Task: estimate the r2SCAN+U+rVV10 result for FeAsO₃(SO₄) (P3̄, No. 147).
Answer: formation enthalpy -1.46 eV atom⁻¹

Q: What does r2SCAN+rVV10 give for NaSn30MoSe32 (Cm) (remark: the magnetic order is undecided)?
A: The total magnetic moment per atom is 0.05 Bohr magnetons per atom.

Q: What does HSE06 give for Y2WN4 (Pnma)?
A: The average volume per atom is 15.3 A^3/atom.

Task: estimate the r2SCAN+U result for WSiO₄ (Cmcm, No. 63).
Answer: average volume per atom 11.7 A^3/atom

Task: estimate the r2SCAN+rVV10 result for Lu₃Pd₄(001) (I4/mmm, No. 139).
Answer: work function φ 4.57 eV

Q: What does r2SCAN give for Hᵢ in ScTaN₂ (P6₃/mmc, No. 194)?
A: The H binding energy (one added atom) is -1.61 eV, the lattice volume expansion due to a single hydrogen interstitial is 2.9 Å³ and the H-induced change in net cell magnetic moment (one atom added) is 0.00 μB.

Q: What does DD-RSH-CAM with spin-orbit coupling give for kukharenkoite-(La) (Ba₂La(CO₃)₃F)?
A: The calculated smallest vertical gap relative to the band gap Eg, both from DD-RSH-CAM is 0.22 eV.

Q: What does r2SCAN+U give for Mg₂₄CrV₅O₃₀ (P1̄, No. 2)?
A: The shear modulus μ is 104 GPa and the Young's modulus of elasticity is 259 GPa.

Q: What does PBE0 give for CsAg2I3 (Pnma)?
A: The calculated E_gap is 4.09 eV.

Task: estimate the r2SCAN result for a dilute O solute in Y3HfN4 (R-3m).
Answer: solution energy of O on the N site -6.54 eV, enthalpy of solution of O substituting for N at the solubility limit 0.04 eV and volume change per O atom substituting for N -2.0 Å³

Task: estimate the r2SCAN result for LiTi₁₆Ta₅C₁₄O₉ (P1, No. 1).
Answer: formation enthalpy -1.71 eV atom⁻¹

Task: estimate the r2SCAN+rVV10 result for NiPdAs₄ (P2₁/c, No. 14).
Answer: average volume per atom 16.9 A^3/atom

Task: estimate the r2SCAN+rVV10 result for RbKNa₂Bi₂Si₂O₇(CO₃)₂(001) (P1, No. 1).
Answer: semi-local DFT electron affinity (EA) 1.60 eV and E_vac − E_VBM (semilocal DFT) 5.80 eV

Task: estimate the r2SCAN result for Hf₂Al₄Si₂C₇ (R3̄m, No. 166).
Answer: total magnetic moment per atom 0.00 Bohr magnetons per atom

Task: estimate the r2SCAN+rVV10 result for CaLu₂ZrTe₆ (C2/m, No. 12).
Answer: bulk elastic modulus 32 GPa

Q: What does r2SCAN+rVV10 give for CsMgP (P4/nmm, No. 129)?
A: The bulk elastic modulus is 28 GPa.